Computed values

Task: estimate the PET-OMAD-S (machine-learned potential) result for PdCuSc2 (Fm-3m) (on the lattice of PdCuAl2) (remark: without LO-TO splitting).
Answer: top zone-centre optical mode 325 cm⁻¹

Q: What does N12 give for Ge2Sn4Se5Te (P3m1) (-1% biaxial strain in the (11-20) plane) (remark: without LO-TO splitting)?
A: The top zone-centre optical mode is 175 cm⁻¹.

Q: What does r2SCAN meta-GGA give for orthorhombic Mo2CuGa (#47) (same cell size and shape as V2CuGa) (remark: without LO-TO splitting)?
A: The top zone-centre optical mode is 313 cm⁻¹.

Q: What does r2SCAN meta-GGA give for triclinic ordered NaCd0.5Zn1.5Al0.5Ga0.5S4 (#1) (remark: without LO-TO splitting)?
A: The top zone-centre optical mode is 449 cm⁻¹.